formula & space group & case & theory & valence band maximum below the vacuum level [eV] \\
\hline
Ca$_3$In$_2$P$_4$ & #58 & (0 1 0)-oriented surface, Ca termination above P, from the bulk band edges & r²SCAN & 3.21 \\
pyrite-type ZnS$_2$ & - & (1 1 0)-oriented surface, S termination above Zn (out of Zn$_2$S$_2$) and S, from the bulk band edges & r²SCAN & 5.59 \\
ordered Mg$_{0.75}$Zn$_{0.25}$O & #166 & (01$\bar{1}$2)-oriented surface, half a layer of O termination above half a layer of Mg, half a layer of O and MgZn, from the bulk band edges & HSE & 8.11 \\
InAl7N8 & Cm & (021) surface, ending in InAl3N4 over N, from the bulk band edges & HSE & 6.10 \\
thiospinel CoRh$_2$S$_4$ & #227 & (1 1 0)-oriented surface, CoRhS$_2$ termination above S, from the bulk band edges & HSE & 6.26 \\
NiAu$_2$F$_8$ & #14 & (0 1 1)-oriented surface, F termination above F, Au, F and F, from the bulk band edges & HSE & 10.51 \\
CaLaFeSbO$_6$ & #1 & (1 $\bar{1}$ 1)-oriented surface, O termination above O and La, from the bulk band edges & r²SCAN+U & 4.25 \\
shimazakiite-4O (Ca$_2$B$_2$O$_5$) & - & (1 0 2)-oriented surface, O (out of CaBO$_2$) termination above Ca (out of CaO), BO, O (out of CaO), CaBO (out of CaBO$_2$) and CaO$_2$, from the bulk band edges & r²SCAN & 5.68 \\
NZP-type CaZr$_4$(PO$_4$)$_6$ & - & (0001)-oriented surface, Zr termination above 3 O, from the bulk band edges & r²SCAN & 7.72 \\
stannite Cu$_2$CoSnSe$_4$ & - & (1 1 2)-oriented surface, 0.5 Se (out of 3 Se) termination above Cu$_2$CoSn, from the bulk band edges & HSE & 5.26 \\
KClO$_3$ & #62 & (0 1 1)-oriented surface, O termination above O and Cl, from the bulk band edges & r²SCAN & 6.88 \\
K$_3$O(NO$_2$) & #108 & (1 0 0)-oriented surface, K termination above O, from the bulk band edges & r²SCAN & 1.95 \\
ZnMnSiO$_4$ & #63 & (1 1 0)-oriented surface, half a layer of Mn termination above 3 O, from the bulk band edges & HSE & 5.08 \\
BaYAgSe$_3$ & #63 & (0 0 1)-oriented surface, half a layer of BaAgSe termination above Se, from the bulk band edges & r²SCAN+rVV10 & 4.65 \\
BaIn$_2$O$_4$ & #14 & (0 0 1)-oriented surface, O termination above BaIn$_2$O$_2$, from the bulk band edges & HSE & 6.19 \\
n = 2 Ruddlesden–Popper Ba$_3$Hf$_2$S$_7$ & - & (0 0 1)-oriented surface, S termination above Ba, from the bulk band edges & HSE & 4.69 \\